Computed values

Zn2SiGeN4 in P21 / DFT-LDA (remark: doubtful: it includes the strain energy of another functional's geometry) / formation energy -0.9 eV per atom